Computed values

## SrAgSi3 (I4mm)
mBEEF results
heat of formation: -0.1 eV per atom

## double perovskite barium lutetium tantalate
MACE-MPA-0+D3(BJ) (machine-learned potential) results
heat of formation: -3.5 eV per atom